Simulation summary

When MnO (manganosite, Fm-3m) is measured, the thermal conductivity is 11.8 W/(m K) (298 K). r2SCAN+U predicts that wurtzite MnO (space group P63mc) (at 300 K) has a lattice thermal conductivity of 19 W/mK, a lattice contribution to thermal conductivity in the isotopically pure limit of 19 W/mK, a lattice thermal conductivity at a grain size of 100 nm of 12 W/mK, a lattice contribution to the thermal diffusivity of 7.5 mm²/s, a heat capacity at constant volume (Cv) of 2.56 MJ/(m³ K) and a heat-capacity-weighted anharmonic linewidth (% of frequency) of 1.2. r2SCAN+rVV10 predicts that KPPdS₄ (space group P4₂/mnm, #136) (at a temperature of 300 K) has a lattice thermal conductivity of 1.1 W/mK, a lattice contribution to thermal conductivity in the isotopically pure limit of 1.2 W/mK, a lattice thermal conductivity at a grain size of 100 nm of 1.1 W/mK, a lattice contribution to the thermal diffusivity of 0.86 mm²/s, a heat capacity at constant volume (Cv) of 1.32 MJ/(m³ K) and a heat-capacity-weighted anharmonic linewidth (% of frequency) of 5.9. DFT-r2SCAN gives Ba5V3O12F (space group P63/m) (at 300 K) a lattice thermal conductivity of 1.2 W/mK, a lattice contribution to thermal conductivity in the isotopically pure limit of 1.2 W/mK, a lattice thermal conductivity at a grain size of 100 nm of 0.96 W/mK, a lattice contribution to the thermal diffusivity of 0.64 mm²/s, a heat capacity at constant volume (Cv) of 1.85 MJ/(m³ K) and a heat-capacity-weighted anharmonic linewidth (% of frequency) of 5.6. DFT-r2SCAN gives CrMgN₄Zn₂ (space group Pmn2₁, #31) (at a temperature of 300 K) a phononic part of the thermal conductivity for heat flow along the crystallographic a axis of 26 W/mK, a lattice thermal conductivity along the b axis of 24 W/mK and a LTC along the c-axis of 26 W/mK. r2SCAN+rVV10 predicts that MgCd4S5 (space group I-4) (at 300 K) has a lattice thermal conductivity of 6.7 W/mK, a lattice contribution to thermal conductivity in the isotopically pure limit of 6.9 W/mK, a lattice thermal conductivity at a grain size of 100 nm of 2.6 W/mK, a lattice contribution to the thermal diffusivity of 4.3 mm²/s, a heat capacity at constant volume (Cv) of 1.55 MJ/(m³ K) and a heat-capacity-weighted anharmonic linewidth (% of frequency) of 1.2. DFT-r2SCAN gives ordered CuGaSe₁.₅S₀.₅ (space group C2, #5) (at a temperature of 600 K) a lattice thermal conductivity of 3.2 W/mK, a lattice contribution to thermal conductivity in the isotopically pure limit of 3.2 W/mK, a lattice thermal conductivity at a grain size of 100 nm of 1.8 W/mK, a lattice contribution to the thermal diffusivity of 1.6 mm²/s, a heat capacity at constant volume (Cv) of 1.94 MJ/(m³ K) and a heat-capacity-weighted anharmonic linewidth (% of frequency) of 5.6. DFT-r2SCAN gives Ca₂La₃O₁₄Sb₃ (space group R3̄m, #166) (at a temperature of 300 K) a lattice thermal conductivity of 3.1 W/mK, a lattice contribution to thermal conductivity in the isotopically pure limit of 3.1 W/mK, a lattice thermal conductivity at a grain size of 100 nm of 2.4 W/mK, a lattice contribution to the thermal diffusivity of 1.3 mm²/s, a heat capacity at constant volume (Cv) of 2.35 MJ/(m³ K) and a heat-capacity-weighted anharmonic linewidth (% of frequency) of 3.0. DFT-r2SCAN gives CaGeO₄Zn (space group Cmcm, #63) (at a temperature of 300 K) a lattice thermal conductivity of 11 W/mK, a lattice contribution to thermal conductivity in the isotopically pure limit of 12 W/mK, a lattice thermal conductivity at a grain size of 100 nm of 7.7 W/mK, a lattice contribution to the thermal diffusivity of 4.6 mm²/s, a heat capacity at constant volume (Cv) of 2.48 MJ/(m³ K) and a heat-capacity-weighted anharmonic linewidth (% of frequency) of 1.9. r2SCAN+U gives inverse spinel nickel manganite (space group Imma, #74) (at a temperature of 600 K) a phononic part of the thermal conductivity for heat flow along the crystallographic a axis of 10 W/mK, a lattice thermal conductivity along the b axis of 8.1 W/mK and a LTC along the c-axis of 8.2 W/mK. r2SCAN+U predicts that Mn3O2F4 (space group P42/mnm) (at 600 K) has a lattice thermal conductivity of 4.1 W/mK, a lattice contribution to thermal conductivity in the isotopically pure limit of 4.1 W/mK, a lattice thermal conductivity at a grain size of 100 nm of 3.5 W/mK, a lattice contribution to the thermal diffusivity of 1.2 mm²/s, a heat capacity at constant volume (Cv) of 3.31 MJ/(m³ K) and a heat-capacity-weighted anharmonic linewidth (% of frequency) of 4.7. r2SCAN+U gives FeMgO₄Rh (space group P4₁22, #91) (at a temperature of 300 K) a lattice thermal conductivity of 25 W/mK, a lattice contribution to thermal conductivity in the isotopically pure limit of 25 W/mK, a lattice thermal conductivity at a grain size of 100 nm of 9.7 W/mK, a lattice contribution to the thermal diffusivity of 8.7 mm²/s, a heat capacity at constant volume (Cv) of 2.82 MJ/(m³ K) and a heat-capacity-weighted anharmonic linewidth (% of frequency) of 1.0. DFT-r2SCAN gives BaO₆PdPt (space group P312, #149) (at a temperature of 600 K) a phononic part of the thermal conductivity for heat flow along the crystallographic a axis of 3.5 W/mK, a lattice thermal conductivity along the b axis of 3.5 W/mK and a LTC along the c-axis of 1.5 W/mK.